Relaxed structures from a DFT study of W on Si's site at the Si core of the basal 90° Shockley partial in SiC (P63mc)

They can include metastable forms and reference structures, such as a clean host or a free molecule. Learned potentials proposed many of the starting structures, and made any amorphous part.

The defect in the dipole's cell (C448Si447W, charge +1, net moment 1 μB), relaxed in r2SCAN:
896
Lattice="19.5527 -20.1928 -1.5565 17.7566 20.1928 1.5522 0 0 12.3107" pbc="T T T"
Si 8.975 -2.387 -0.185
C 8.891 -5.505 -0.063
C 17.581 -17.965 -0.013
Si 19.374 -17.341 -0.009
C 19.456 -15.449 -0.01
Si 15.94 -14.795 -0.011
Si 21.244 -14.823 -0.011
C 15.97 -12.906 -0.011
C 21.284 -12.92 -0.013
Si 14.205 -12.276 -0.011
Si 19.512 -12.288 -0.012
Si 24.853 -12.31 -0.02
C 14.204 -10.403 -0.012
C 19.52 -10.395 -0.011
C 24.866 -10.395 -0.015
Si 12.428 -9.791 -0.014
Si 17.741 -9.766 -0.011
Si 23.084 -9.756 -0.012
Si 28.435 -9.764 -0.016
C 12.411 -7.918 -0.019
C 17.72 -7.873 -0.01
C 23.077 -7.841 -0.01
C 28.446 -7.828 -0.009
Si 8.884 -7.353 -0.035
Si 14.17 -7.284 -0.012
Si 19.487 -7.241 -0.009
Si 24.857 -7.201 -0.008
Si 30.246 -7.219 -0.012
C 14.129 -5.407 -0.009
C 19.434 -5.35 -0.008
C 24.828 -5.279 -0.005
C 30.278 -5.305 -0.011
Si 10.645 -4.888 -0.019
Si 5.412 -4.812 -0.021
Si 15.871 -4.749 -0.007
Si 21.195 -4.706 -0.008
Si 32.102 -4.699 -0.007
Si 26.613 -4.636 0.039
C 10.653 -3.057 -0.009
C 5.494 -2.926 -0.019
C 15.771 -2.858 0.001
C 21.078 -2.809 -0.01
C 32.199 -2.793 -0.007
Si 13.985 -2.254 0.003
Si 3.795 -2.238 0.011
Si 19.254 -2.196 -0.005
Si 24.583 -2.097 0.019
Si 30.433 -2.118 -0.014
C 13.781 -0.367 0.027
C 19.047 -0.311 -0.002
C 36.016 -0.304 -0.005
C 4.058 -0.345 0.071
Si 5.935 0.243 0.123
Si 11.988 0.228 0.07
C 26.533 -2.666 0.179
Si 27.153 0.554 0.396
Si 9.405 0.204 1.201
C 8.074 -3.028 1.362
Si 25.054 0.537 1.411
C 8.966 2.096 1.413
C 20.234 -17.979 1.533
C 22.12 -15.465 1.529
C 16.807 -15.433 1.528
Si 23.921 -14.851 1.521
Si 18.586 -14.808 1.527
C 13.325 -12.884 1.528
C 18.623 -12.912 1.527
C 23.954 -12.937 1.521
Si 16.856 -12.282 1.527
Si 22.179 -12.295 1.525
C 11.549 -10.412 1.526
C 16.859 -10.399 1.527
C 22.191 -10.392 1.527
C 27.54 -10.406 1.522
Si 9.772 -9.808 1.524
Si 15.083 -9.777 1.527
Si 20.408 -9.762 1.528
Si 25.761 -9.755 1.525
C 9.765 -7.944 1.511
C 15.062 -7.894 1.526
C 20.391 -7.861 1.529
C 25.764 -7.828 1.529
Si 11.529 -7.326 1.526
Si 16.822 -7.257 1.529
Si 22.165 -7.226 1.53
Si 27.551 -7.192 1.534
C 6.259 -5.456 1.516
C 11.509 -5.465 1.529
C 16.771 -5.372 1.531
C 22.117 -5.329 1.531
C 27.561 -5.261 1.546
Si 8.031 -4.877 1.457
Si 13.24 -4.788 1.529
Si 18.522 -4.726 1.532
Si 23.886 -4.675 1.537
Si 29.396 -4.66 1.534
C 2.895 -2.871 1.542
C 13.166 -2.897 1.541
C 18.407 -2.833 1.534
C 23.76 -2.778 1.544
C 29.47 -2.759 1.535
Si 6.375 -2.358 1.526
Si 11.395 -2.311 1.526
Si 16.603 -2.216 1.541
Si 21.918 -2.17 1.538
Si 33.141 -2.175 1.535
C 21.677 -0.29 1.534
C 33.368 -0.283 1.503
Si 19.878 0.332 1.543
Si 35.171 0.337 1.526
Si 29.936 0.397 1.528
C 14.378 2.178 1.55
C 19.717 2.222 1.543
Si 5.183 2.797 1.544
Si 10.751 2.757 1.515
Si 16.148 2.822 1.546
Si 21.458 2.87 1.543
Si 31.861 2.894 1.545
C 5.249 4.699 1.535
C 10.687 4.66 1.53
C 16.065 4.712 1.542
C 21.391 4.752 1.546
C 31.92 4.778 1.544
Si 7.057 5.308 1.508
Si 12.468 5.315 1.539
Si 17.834 5.356 1.543
Si 28.425 5.458 1.549
C 7.078 7.231 1.526
C 12.443 7.226 1.54
C 17.797 7.251 1.543
C 23.116 7.285 1.548
C 28.425 7.32 1.543
Si 10.655 7.852 1.537
Si 16.012 7.869 1.543
Si 21.339 7.89 1.545
Si 26.65 7.917 1.548
C 10.659 9.772 1.542
C 16.008 9.764 1.544
C 21.329 9.766 1.543
C 26.643 9.776 1.539
Si 14.232 10.399 1.544
Si 19.559 10.397 1.543
Si 24.867 10.384 1.54
C 14.256 12.306 1.547
C 19.574 12.287 1.544
C 24.867 12.25 1.535
Si 16.046 12.927 1.547
Si 21.35 12.899 1.542
C 16.103 14.822 1.55
C 21.393 14.78 1.543
Si 17.9 15.449 1.55
C 11.154 -0.422 1.592
C 1.349 -0.317 1.551
C 16.386 -0.331 1.558
Si 3.156 0.303 1.568
Si 14.564 0.285 1.583
C 3.355 2.195 1.551
C 30.084 2.286 1.559
C 24.906 2.387 1.551
Si 26.658 2.998 1.608
C 26.662 4.847 1.574
Si 23.141 5.409 1.553
C 18.014 17.345 1.556
Si 16.269 17.994 1.554
Si 27.689 -2.073 1.664
C 28.158 -0.228 1.742
C 6.747 -0.522 1.758
C 8.278 -0.527 2.472
Si 8.809 -2.358 2.906
Si 8.883 -7.34 3.045
C 8.879 -5.48 3.02
Si 10.618 -4.832 3.049
Si 24.676 -2.116 3.05
C 24.402 -0.236 3.004
C 30.824 -0.25 3.018
Si 7.941 2.719 2.971
C 7.954 4.643 3.026
C 17.577 -17.964 3.066
Si 19.37 -17.34 3.07
C 19.453 -15.448 3.067
Si 15.95 -14.782 3.067
Si 21.242 -14.822 3.066
C 15.976 -12.898 3.067
C 21.282 -12.919 3.064
Si 14.208 -12.277 3.069
Si 19.511 -12.288 3.066
Si 24.855 -12.312 3.058
C 14.206 -10.406 3.067
C 19.52 -10.395 3.067
C 24.867 -10.397 3.063
Si 12.431 -9.796 3.065
Si 17.74 -9.768 3.067
Si 23.084 -9.756 3.066
Si 28.435 -9.762 3.064
C 12.417 -7.928 3.06
C 17.719 -7.875 3.068
C 23.077 -7.843 3.067
C 28.445 -7.829 3.073
Si 14.172 -7.285 3.063
Si 19.486 -7.243 3.068
Si 24.858 -7.2 3.068
Si 30.241 -7.21 3.076
C 14.132 -5.408 3.064
C 19.432 -5.352 3.07
C 24.833 -5.284 3.068
C 30.269 -5.29 3.084
Si 5.413 -4.818 3.065
Si 15.871 -4.747 3.07
Si 21.194 -4.708 3.071
Si 32.099 -4.701 3.075
Si 26.623 -4.621 3.08
C 5.5 -2.94 3.073
C 10.575 -2.938 3.056
C 15.767 -2.854 3.077
C 21.071 -2.815 3.073
C 32.196 -2.805 3.08
C 26.573 -2.688 3.093
Si 3.791 -2.248 3.08
Si 13.976 -2.248 3.085
Si 19.252 -2.198 3.075
Si 30.432 -2.112 3.076
C 13.695 -0.366 3.14
C 3.975 -0.349 3.11
C 19.037 -0.315 3.074
C 36.007 -0.302 3.076
Si 5.768 0.241 3.146
Si 0.51 0.322 3.094
Si 17.237 0.312 3.086
Si 22.539 0.364 3.052
Si 32.571 0.362 3.054
C 6.069 2.132 3.067
C 11.659 2.12 3.086
C 17.065 2.205 3.082
C 22.349 2.249 3.081
C 32.712 2.254 3.078
Si 2.49 2.831 3.093
Si 13.449 2.782 3.089
Si 18.817 2.846 3.08
Si 24.064 2.933 3.104
Si 34.489 2.871 3.077
Si 29.278 3.001 3.095
C 13.375 4.681 3.08
C 18.737 4.731 3.081
C 24.027 4.802 3.101
C 29.299 4.85 3.083
Si 9.758 5.278 3.064
Si 15.154 5.335 3.082
Si 20.495 5.377 3.083
Si 25.779 5.448 3.109
Si 31.071 5.436 3.082
C 9.758 7.209 3.075
C 15.122 7.238 3.082
C 20.461 7.264 3.083
C 25.768 7.311 3.091
Si 7.978 7.862 3.069
Si 13.333 7.858 3.081
Si 18.682 7.879 3.082
Si 23.992 7.906 3.086
Si 29.31 7.919 3.083
C 13.334 9.765 3.083
C 18.673 9.765 3.082
C 23.983 9.771 3.08
Si 11.557 10.413 3.083
Si 16.9 10.398 3.083
Si 22.211 10.392 3.081
C 11.575 12.337 3.088
C 16.922 12.296 3.085
C 22.218 12.271 3.08
Si 13.374 12.945 3.086
Si 18.704 12.917 3.084
Si 23.992 12.869 3.074
C 13.423 14.846 3.089
C 18.759 14.807 3.087
Si 20.544 15.427 3.085
Si 15.235 15.464 3.089
C 15.344 17.363 3.092
Si 18.92 17.979 3.095
Si 11.817 0.219 3.187
C 27.525 2.381 3.151
Si 27.877 0.576 3.454
Si 8.34 0.213 4.293
C 8.059 -3.007 4.496
Si 29.976 0.541 4.475
C 8.795 2.082 4.503
C 20.233 -17.978 4.607
Si 22.04 -17.358 4.611
C 22.12 -15.463 4.603
C 16.804 -15.435 4.607
Si 18.585 -14.809 4.607
Si 23.92 -14.849 4.596
C 13.322 -12.891 4.607
C 18.623 -12.913 4.606
C 23.954 -12.936 4.597
Si 16.856 -12.282 4.607
Si 22.178 -12.295 4.602
C 11.549 -10.412 4.604
C 16.859 -10.398 4.607
C 22.191 -10.393 4.604
C 27.54 -10.408 4.599
Si 9.773 -9.809 4.599
Si 15.083 -9.776 4.605
Si 20.408 -9.761 4.605
Si 25.761 -9.754 4.602
C 9.766 -7.946 4.584
C 15.061 -7.892 4.604
C 20.393 -7.859 4.607
C 25.762 -7.827 4.607
Si 11.528 -7.324 4.59
Si 16.822 -7.257 4.606
Si 22.168 -7.223 4.607
Si 27.546 -7.182 4.612
C 6.26 -5.463 4.597
C 11.507 -5.46 4.582
C 16.769 -5.372 4.609
C 22.124 -5.324 4.608
C 27.539 -5.245 4.624
Si 8.023 -4.868 4.556
Si 13.247 -4.799 4.603
Si 18.521 -4.727 4.609
Si 23.9 -4.668 4.606
Si 29.346 -4.608 4.609
C 2.898 -2.865 4.621
C 13.18 -2.919 4.613
C 18.404 -2.834 4.613
C 23.805 -2.765 4.599
C 29.345 -2.631 4.606
Si 11.414 -2.365 4.626
Si 6.379 -2.299 4.609
Si 16.604 -2.217 4.617
Si 21.94 -2.171 4.603
Si 33.143 -2.176 4.609
C 1.364 -0.317 4.641
C 16.399 -0.331 4.624
C 21.685 -0.292 4.58
C 33.367 -0.283 4.608
Si 14.589 0.287 4.64
Si 19.881 0.33 4.602
Si 35.167 0.338 4.618
Si 25.112 0.393 4.6
C 3.369 2.189 4.635
C 14.393 2.18 4.623
C 19.714 2.221 4.617
C 24.954 2.287 4.633
C 30.141 2.39 4.623
Si 10.681 2.684 4.598
Si 5.203 2.783 4.628
Si 16.155 2.825 4.621
Si 21.454 2.869 4.618
Si 31.894 2.937 4.619
C 10.653 4.62 4.61
C 5.256 4.689 4.615
C 16.069 4.714 4.62
C 21.389 4.752 4.621
C 31.94 4.807 4.62
Si 7.064 5.294 4.588
Si 12.45 5.295 4.616
Si 17.836 5.358 4.62
Si 23.136 5.419 4.628
Si 28.425 5.449 4.632
C 7.08 7.224 4.604
C 12.435 7.215 4.618
C 17.798 7.252 4.621
C 23.113 7.291 4.624
C 28.425 7.314 4.624
Si 10.652 7.852 4.614
Si 16.013 7.869 4.62
Si 21.338 7.892 4.622
Si 26.65 7.915 4.627
C 10.658 9.772 4.619
C 16.009 9.764 4.621
C 21.328 9.768 4.62
C 26.643 9.774 4.616
Si 14.233 10.401 4.621
Si 19.558 10.397 4.621
Si 24.869 10.386 4.617
C 14.256 12.309 4.624
C 19.574 12.286 4.622
C 24.868 12.255 4.612
Si 16.046 12.928 4.624
Si 21.349 12.898 4.62
C 16.103 14.823 4.627
C 21.392 14.779 4.622
Si 17.9 15.45 4.627
C 18.013 17.349 4.634
Si 16.267 17.994 4.632
Si 27.386 -2.059 4.675
C 6.595 -0.402 4.688
Si 3.184 0.298 4.667
Si 26.664 2.979 4.678
C 26.66 4.835 4.65
C 11.023 -0.535 4.835
C 26.89 -0.229 4.799
C 9.482 -0.555 5.513
Si 8.975 -2.387 5.971
C 17.581 -17.965 6.142
Si 19.373 -17.341 6.147
C 19.455 -15.449 6.145
Si 15.94 -14.796 6.145
Si 21.244 -14.823 6.144
C 15.969 -12.906 6.144
C 21.284 -12.92 6.142
Si 14.205 -12.276 6.144
Si 19.512 -12.288 6.144
Si 24.853 -12.31 6.135
C 14.204 -10.404 6.143
C 19.52 -10.396 6.144
C 24.866 -10.396 6.141
Si 12.428 -9.791 6.142
Si 17.741 -9.766 6.145
Si 23.084 -9.756 6.143
Si 28.435 -9.764 6.139
C 12.411 -7.918 6.137
C 17.72 -7.874 6.145
C 23.076 -7.843 6.146
C 28.445 -7.831 6.145
Si 8.884 -7.353 6.12
Si 14.17 -7.284 6.143
Si 19.487 -7.242 6.146
Si 24.857 -7.199 6.146
Si 30.24 -7.211 6.137
C 8.89 -5.505 6.092
C 14.129 -5.407 6.146
C 19.433 -5.351 6.147
C 30.267 -5.291 6.133
Si 10.645 -4.888 6.136
Si 5.412 -4.812 6.134
Si 15.871 -4.749 6.149
Si 21.195 -4.707 6.145
Si 32.092 -4.693 6.142
C 10.653 -3.057 6.146
C 5.494 -2.926 6.137
C 21.077 -2.811 6.141
C 32.176 -2.787 6.138
Si 19.255 -2.197 6.148
Si 30.394 -2.109 6.122
C 24.227 -0.258 6.103
C 30.649 -0.218 6.08
Si 22.479 0.355 6.128
Si 32.506 0.372 6.125
C 11.686 2.121 6.141
Si 7.952 2.723 6.09
C 7.957 4.646 6.125
Si 9.758 5.282 6.144
Si 7.978 7.862 6.146
C 24.83 -5.282 6.151
Si 26.62 -4.62 6.179
C 15.77 -2.858 6.156
C 26.566 -2.685 6.234
Si 13.985 -2.255 6.158
Si 3.795 -2.238 6.166
Si 24.634 -2.11 6.163
C 13.781 -0.367 6.182
C 4.058 -0.345 6.227
C 19.047 -0.312 6.151
C 36.016 -0.304 6.15
Si 11.988 0.228 6.226
Si 0.505 0.323 6.168
Si 17.232 0.312 6.165
C 6.1 2.141 6.183
C 17.062 2.204 6.162
C 22.34 2.248 6.152
C 32.7 2.255 6.156
C 27.511 2.358 6.229
Si 13.461 2.794 6.153
Si 18.817 2.843 6.158
Si 24.058 2.939 6.155
Si 29.268 2.948 6.177
Si 34.485 2.868 6.159
C 13.38 4.688 6.155
C 18.737 4.73 6.159
C 24.024 4.805 6.159
C 29.292 4.818 6.17
Si 15.157 5.338 6.156
Si 20.495 5.375 6.16
Si 25.779 5.445 6.182
Si 31.063 5.425 6.16
C 9.758 7.21 6.152
C 15.123 7.24 6.158
C 20.462 7.263 6.161
C 25.768 7.309 6.168
Si 13.334 7.857 6.156
Si 18.682 7.879 6.16
Si 23.992 7.905 6.163
Si 29.31 7.919 6.16
C 13.335 9.763 6.158
C 18.673 9.765 6.16
C 23.984 9.77 6.157
Si 11.558 10.411 6.158
Si 16.9 10.398 6.16
Si 22.212 10.391 6.159
C 11.578 12.33 6.162
C 16.923 12.296 6.162
C 22.219 12.27 6.158
Si 13.375 12.944 6.164
Si 18.704 12.918 6.162
Si 23.993 12.866 6.153
C 13.425 14.845 6.167
C 18.759 14.808 6.164
Si 20.545 15.43 6.163
Si 15.235 15.464 6.166
C 15.345 17.363 6.169
Si 18.922 17.98 6.175
Si 5.935 0.243 6.278
Si 27.163 0.547 6.523
Si 9.405 0.204 7.356
C 8.074 -3.028 7.518
Si 8.031 -4.877 7.612
Si 25.068 0.542 7.557
C 8.966 2.096 7.568
C 20.234 -17.98 7.689
C 22.12 -15.465 7.685
C 16.806 -15.434 7.683
Si 23.921 -14.851 7.677
Si 18.585 -14.808 7.683
C 13.324 -12.886 7.684
C 18.623 -12.913 7.682
C 23.954 -12.937 7.676
Si 16.856 -12.282 7.682
Si 22.178 -12.296 7.681
C 11.548 -10.413 7.682
C 16.859 -10.399 7.682
C 22.191 -10.393 7.682
C 27.541 -10.407 7.677
Si 9.772 -9.808 7.679
Si 15.083 -9.778 7.682
Si 20.407 -9.763 7.683
Si 25.761 -9.756 7.679
C 9.765 -7.944 7.667
C 15.062 -7.895 7.681
C 20.39 -7.861 7.685
C 25.763 -7.83 7.684
Si 11.529 -7.326 7.681
Si 16.822 -7.258 7.684
Si 22.164 -7.227 7.684
Si 27.551 -7.194 7.687
C 6.259 -5.456 7.671
C 11.509 -5.465 7.684
C 16.77 -5.372 7.687
C 22.116 -5.33 7.686
C 27.561 -5.266 7.698
Si 13.24 -4.788 7.685
Si 18.522 -4.726 7.686
Si 23.884 -4.676 7.683
Si 29.396 -4.663 7.686
C 2.895 -2.871 7.697
C 13.166 -2.897 7.697
C 18.407 -2.833 7.689
C 23.758 -2.78 7.681
C 29.472 -2.762 7.688
Si 6.375 -2.358 7.681
Si 11.395 -2.311 7.681
Si 16.603 -2.216 7.696
Si 21.918 -2.171 7.682
Si 33.142 -2.176 7.675
Si 27.689 -2.079 7.709
C 11.154 -0.422 7.747
C 1.349 -0.317 7.706
C 16.386 -0.331 7.713
C 21.68 -0.291 7.682
C 33.365 -0.282 7.657
Si 3.156 0.303 7.723
Si 14.564 0.285 7.738
Si 19.879 0.331 7.693
Si 35.169 0.337 7.68
Si 29.934 0.396 7.677
C 3.355 2.195 7.706
C 14.378 2.178 7.705
C 19.717 2.222 7.696
C 30.083 2.285 7.715
C 24.903 2.39 7.709
Si 5.183 2.797 7.699
Si 10.75 2.757 7.67
Si 16.148 2.822 7.7
Si 21.458 2.87 7.693
Si 31.86 2.894 7.7
C 5.249 4.699 7.691
C 10.687 4.66 7.686
C 16.065 4.712 7.697
C 21.391 4.752 7.7
C 26.662 4.845 7.732
C 31.92 4.777 7.699
Si 7.057 5.308 7.663
Si 12.468 5.315 7.694
Si 17.834 5.356 7.697
Si 23.141 5.409 7.705
Si 28.424 5.457 7.705
C 7.078 7.231 7.682
C 12.443 7.226 7.696
C 17.797 7.251 7.698
C 23.116 7.285 7.702
C 28.425 7.32 7.699
Si 10.655 7.851 7.692
Si 16.012 7.869 7.698
Si 21.339 7.89 7.699
Si 26.65 7.916 7.704
C 10.659 9.771 7.696
C 16.008 9.763 7.699
C 21.329 9.766 7.698
C 26.644 9.775 7.694
Si 14.232 10.399 7.698
Si 19.559 10.396 7.699
Si 24.867 10.384 7.695
C 14.256 12.306 7.7
C 19.574 12.287 7.7
C 24.867 12.25 7.69
Si 16.046 12.927 7.701
Si 21.35 12.899 7.697
C 16.104 14.822 7.703
C 21.393 14.78 7.698
Si 17.9 15.449 7.704
C 18.015 17.345 7.71
Si 16.27 17.994 7.706
Si 26.656 2.993 7.758
C 6.747 -0.522 7.914
C 28.159 -0.235 7.882
C 8.278 -0.527 8.627
C 26.531 -2.687 9.145
Si 8.809 -2.358 9.061
Si 7.941 2.719 9.127
C 17.577 -17.965 9.222
Si 19.37 -17.341 9.225
C 19.453 -15.448 9.223
Si 15.949 -14.784 9.223
Si 21.242 -14.822 9.221
C 15.975 -12.9 9.223
C 21.282 -12.919 9.22
Si 14.207 -12.279 9.224
Si 19.511 -12.288 9.222
Si 24.855 -12.312 9.213
C 14.206 -10.406 9.222
C 19.52 -10.396 9.222
C 24.867 -10.396 9.219
Si 12.431 -9.796 9.22
Si 17.74 -9.768 9.222
Si 23.083 -9.758 9.221
Si 28.435 -9.764 9.219
C 12.418 -7.928 9.215
C 17.719 -7.875 9.223
C 23.076 -7.844 9.223
C 28.446 -7.828 9.228
Si 8.883 -7.34 9.201
Si 14.172 -7.285 9.218
Si 19.486 -7.243 9.223
Si 24.856 -7.205 9.222
Si 30.246 -7.22 9.225
C 8.879 -5.481 9.175
C 14.132 -5.408 9.219
C 19.432 -5.352 9.226
C 24.826 -5.289 9.224
C 30.281 -5.307 9.229
Si 5.413 -4.818 9.22
Si 10.618 -4.832 9.205
Si 15.871 -4.747 9.226
Si 21.193 -4.708 9.224
Si 32.109 -4.707 9.225
Si 26.609 -4.645 9.213
C 5.5 -2.94 9.228
C 10.575 -2.938 9.211
C 15.767 -2.854 9.233
C 21.072 -2.815 9.224
C 32.22 -2.811 9.223
Si 3.79 -2.248 9.236
Si 13.976 -2.248 9.24
Si 19.252 -2.198 9.228
Si 24.628 -2.103 9.187
Si 30.473 -2.123 9.21
C 19.037 -0.314 9.227
C 30.819 -0.255 9.174
C 36.006 -0.303 9.231
C 24.386 -0.229 9.153
Si 0.51 0.322 9.249
Si 17.237 0.312 9.24
Si 22.526 0.369 9.199
Si 32.57 0.36 9.209
C 6.069 2.132 9.222
C 11.66 2.12 9.241
C 17.064 2.205 9.237
C 22.343 2.252 9.235
C 32.71 2.252 9.233
Si 2.49 2.831 9.248
Si 13.449 2.782 9.245
Si 18.817 2.846 9.233
Si 34.488 2.87 9.233
C 7.954 4.643 9.181
C 13.375 4.681 9.236
C 18.737 4.732 9.236
C 29.297 4.844 9.24
Si 9.758 5.278 9.22
Si 15.154 5.335 9.237
Si 20.495 5.377 9.237
Si 31.069 5.433 9.238
C 9.758 7.208 9.23
C 15.122 7.238 9.237
C 20.461 7.264 9.238
C 25.768 7.311 9.247
Si 7.978 7.862 9.224
Si 13.334 7.858 9.236
Si 18.682 7.879 9.237
Si 23.992 7.906 9.241
Si 29.309 7.918 9.238
C 13.334 9.765 9.238
C 18.673 9.765 9.237
C 23.983 9.77 9.235
Si 11.557 10.413 9.234
Si 16.9 10.398 9.238
Si 22.211 10.391 9.236
C 11.575 12.337 9.236
C 16.922 12.296 9.239
C 22.218 12.27 9.236
Si 13.374 12.945 9.237
Si 18.704 12.917 9.239
Si 23.992 12.869 9.229
C 13.423 14.846 9.236
C 18.759 14.807 9.242
Si 20.544 15.427 9.24
Si 15.235 15.464 9.24
C 15.345 17.363 9.24
Si 18.92 17.979 9.25
C 13.696 -0.366 9.295
C 3.975 -0.349 9.265
Si 5.768 0.241 9.301
Si 11.817 0.219 9.342
C 27.521 2.368 9.309
Si 24.055 2.943 9.252
Si 29.277 2.994 9.251
C 24.024 4.807 9.255
Si 25.778 5.447 9.263
Si 27.873 0.554 9.599
Si 8.34 0.213 10.448
Si 29.969 0.524 10.638
C 9.766 -7.946 10.739
Si 11.528 -7.324 10.745
C 11.507 -5.459 10.737
Si 8.022 -4.868 10.711
C 8.059 -3.007 10.651
C 21.679 -0.289 10.735
C 8.795 2.082 10.658
Si 7.064 5.294 10.743
C 20.233 -17.978 10.763
Si 22.04 -17.359 10.766
C 22.12 -15.463 10.759
C 16.804 -15.436 10.762
Si 18.585 -14.81 10.762
Si 23.92 -14.849 10.752
C 13.321 -12.892 10.763
C 18.622 -12.913 10.761
C 23.954 -12.936 10.752
Si 16.856 -12.282 10.762
Si 22.178 -12.295 10.758
C 11.549 -10.412 10.759
C 16.859 -10.399 10.762
C 22.191 -10.393 10.76
C 27.54 -10.408 10.754
Si 9.773 -9.809 10.754
Si 15.083 -9.776 10.76
Si 20.408 -9.761 10.761
Si 25.762 -9.755 10.758
C 15.061 -7.892 10.759
C 20.392 -7.859 10.762
C 25.764 -7.824 10.762
Si 16.822 -7.257 10.762
Si 22.167 -7.224 10.762
Si 27.549 -7.185 10.767
C 6.259 -5.463 10.752
C 16.77 -5.372 10.764
C 22.123 -5.323 10.763
C 27.545 -5.216 10.777
Si 13.247 -4.799 10.759
Si 18.522 -4.726 10.765
Si 23.895 -4.67 10.761
Si 29.394 -4.646 10.763
C 2.897 -2.865 10.777
C 13.181 -2.919 10.768
C 18.406 -2.833 10.768
C 23.8 -2.763 10.752
C 29.472 -2.708 10.756
Si 11.414 -2.365 10.781
Si 6.379 -2.299 10.764
Si 16.605 -2.217 10.772
Si 21.927 -2.168 10.757
Si 33.151 -2.178 10.764
W 27.45 -2.096 10.821
C 6.595 -0.402 10.843
C 1.364 -0.317 10.797
C 16.4 -0.331 10.779
C 33.367 -0.285 10.763
Si 3.184 0.298 10.822
Si 14.59 0.287 10.795
Si 19.875 0.332 10.757
Si 35.168 0.337 10.773
Si 25.047 0.426 10.756
C 3.369 2.189 10.79
C 14.394 2.18 10.778
C 19.712 2.222 10.772
C 24.936 2.305 10.788
C 30.137 2.376 10.778
Si 10.681 2.684 10.754
Si 5.203 2.782 10.783
Si 16.156 2.825 10.776
Si 21.45 2.872 10.773
Si 31.891 2.932 10.774
Si 26.658 2.974 10.833
C 10.654 4.62 10.765
C 5.256 4.689 10.771
C 16.069 4.714 10.775
C 21.388 4.754 10.777
C 26.658 4.83 10.805
C 31.938 4.803 10.775
Si 12.451 5.295 10.771
Si 17.836 5.358 10.775
Si 23.134 5.422 10.783
Si 28.423 5.446 10.788
C 7.08 7.223 10.759
C 12.435 7.215 10.773
C 17.799 7.252 10.776
C 23.112 7.293 10.78
C 28.424 7.312 10.779
Si 10.653 7.852 10.769
Si 16.013 7.869 10.775
Si 21.337 7.893 10.777
Si 26.65 7.915 10.782
C 10.659 9.773 10.773
C 16.009 9.764 10.776
C 21.327 9.768 10.775
C 26.643 9.773 10.772
Si 14.233 10.401 10.775
Si 19.558 10.397 10.776
Si 24.868 10.385 10.773
C 14.255 12.309 10.777
C 19.573 12.286 10.777
C 24.868 12.254 10.767
Si 16.046 12.928 10.778
Si 21.349 12.898 10.775
C 16.103 14.823 10.78
C 21.392 14.779 10.777
Si 17.9 15.45 10.781
C 18.013 17.349 10.787
Si 16.266 17.994 10.784
C 11.023 -0.535 10.991
C 26.802 -0.192 10.953
C 9.482 -0.555 11.668
C 30.65 -0.227 12.239
Si 7.953 2.723 12.246
C 24.204 -0.251 12.266
Si 0.505 0.323 12.323
Si 17.232 0.312 12.321
Si 22.459 0.361 12.289
Si 32.509 0.37 12.282
C 6.1 2.141 12.339
C 11.686 2.121 12.297
C 17.062 2.204 12.318
C 22.334 2.251 12.309
C 32.699 2.253 12.312
Si 13.462 2.794 12.308
Si 18.816 2.843 12.315
Si 24.05 2.946 12.314
Si 29.269 2.946 12.332
Si 34.485 2.867 12.314
C 7.957 4.646 12.281
C 13.38 4.688 12.311
C 18.737 4.73 12.315
C 24.021 4.808 12.317
C 29.291 4.815 12.324
Si 9.758 5.282 12.299
Si 15.157 5.338 12.312
Si 20.495 5.376 12.317
Si 25.778 5.445 12.337
Si 31.063 5.423 12.316
C 9.759 7.211 12.307
C 15.123 7.239 12.313
C 20.461 7.263 12.316
C 25.768 7.309 12.323
Si 7.978 7.861 12.301
Si 13.335 7.857 12.311
Si 18.681 7.879 12.316
Si 23.992 7.905 12.319
Si 29.31 7.919 12.315
C 13.336 9.763 12.313
C 18.673 9.765 12.315
C 23.984 9.77 12.313
Si 11.559 10.409 12.314
Si 16.9 10.398 12.316
Si 22.211 10.391 12.314
C 11.58 12.327 12.318
C 16.921 12.297 12.317
C 22.218 12.27 12.313
Si 13.377 12.942 12.319
Si 18.703 12.918 12.317
Si 23.993 12.866 12.308
C 13.428 14.843 12.322
C 18.758 14.808 12.319
Si 20.545 15.43 12.318
Si 15.238 15.463 12.321
C 15.351 17.361 12.325
Si 18.921 17.98 12.33
C 27.511 2.353 12.384
